Q: What does DFT-r2SCAN give for IrPt6AuSi4 (space group P-43m)?
A: The volume is 15.5 Å³/atom.

Task: estimate the DFT-r2SCAN result for Sc4Ru3In (space group P4/mmm).
Answer: net magnetic moment 0.00 μB/atom